First-principles data

Q: What does r2SCAN+rVV10 give for a neutral Mo interstitial in MoI3 (Pmmn) (32-atom cell, Mo-rich)?
A: The ΔEf is 2.54 eV.

Q: What does r²SCAN give for a neutral Co-on-Ge antisite defect (site 1 of 4) in Co3 Ge8 Ni1 (C2) (36-atom simulation cell)?
A: The N(E) within ~0.4 eV of EF is 0.383 states/eV per atom, the spin polarisation of the electronic states near the Fermi level is -5.75 %, the cell spin magnetic moment is 2.84 Bohr magnetons and the largest single-site spin moment (m_max) is 1.933 Bohr magnetons.

Task: estimate the r2SCAN+SOC result for a (111)-oriented surface of L12 NbRh3 (4.4 Å thick).
Answer: specific surface energy 2.39 J/m2

Task: estimate the HSE result for a (10-11)-oriented surface of Na2 P2 Th1 (P-3m1) (10.1 Å thick).
Answer: calculated minimum direct band gap 1.861 eV

Task: estimate the TASK result for a (001)-oriented surface of In2 Ir1 O6 (Pnnm) (13.1 Å thick).
Answer: calculated bandgap energy 0.00 eV

Task: estimate the r2SCAN+SOC result for As1 Pd2 Ru2 Sb1 (P-4m2).
Answer: N(E) within ~0.4 eV of EF 0.549 states/eV per atom and formation energy referenced to the F-43m phases of RuPdSb and RuPdAs 9.195 meV/atom

Task: estimate the GGA-PBEsol result for a neutral Al vacancy in Al2 O1 Ti6 (Fm-3m) (pure-element reservoirs, 36-atom supercell).
Answer: ΔEf 4.15 eV

Q: What does HSE give for the (010) surface of BaSnS3 (Pnma) (3.9 Å film)?
A: The specific surface energy is 0.13 J/m2.